Simulation summary

PBEsol predicts that Ge1 Hg1 Se2 [Pmn2_1, orthorhombic] has a length of lattice vector a of 3.921 angstrom, a length of lattice vector b of 4.519 angstrom, a lattice parameter c of 10.55 angstrom, a ρ_calc of 7.655 g cm⁻³, a mean nearest-neighbour distance of 2.492 angstrom and a minimum atomic pair distance r_min of 2.426 angstrom.
PBEsol predicts that Ge3 Si1 Ti2 [P2/c, monoclinic] has a density of electronic states g(E) within roughly 0.4 eV on either side of the Fermi level of 0.367 states/eV per atom.
PBEsol predicts that Cd3 S3 Se2 Zn2 (11-20) [R3m, rhombohedral] (6.1 Å film) has a surface energy σ of 0.44 J m-2.
PBEsol gives the neutral scandium vacancy in N4 Sc3 Ti1 [Pm-3m, cubic] (32-atom cell, from the pure elements) a defect formation enthalpy ΔH_f of 6.92 eV.
PBEsol predicts that half-Heusler ZrCoBi (110) (4.3 Å film) has a surface energy σ of 1.53 J m-2.
PBE0@PBE gives neutral sodium on the lithium site in Li1 Na1 Nb2 O6 [R3, rhombohedral] (40-atom cell) a theoretical largest E_g near the Fermi energy of 5.745 eV and a theoretical energy gap between occupied and unoccupied states of 5.745 eV.
PBE predicts that Mn2 S1 Te1 (11-20) [R3m, rhombohedral] (4.2 Å film) has a surface energy σ of 0.27 J m-2.
PET-OMat-S (machine-learned potential) predicts that Co1 Fe1 Pt2 (110) [Pmmm, orthorhombic] (4.4 Å film) has a surface energy σ of 1.64 J m-2.
LDA predicts that the neutral zinc vacancy in L12 NbZn3 (32-atom cell) has a density of electronic states g(E) within roughly 0.4 eV on either side of the Fermi level of 0.444 states/eV per atom.
HSE06@PBE predicts that sodium yttrium chloride (11-20) [R-3, rhombohedral] (3.5 Å film) has a theoretical E_g^dir of 5.764 eV.
PBE gives TiTaC2 [R-3m] a density of electronic states g(E) within roughly 0.2 eV on either side of the Fermi level of 0.304 states/eV per atom and a Fermi velocity averaged over the Fermi surface of 6.633 10⁵ m/s.
MACE-MPA-0 (machine-learned potential) predicts that In3NAsSb [P1] has a V/N of 25.8 Å3/atom.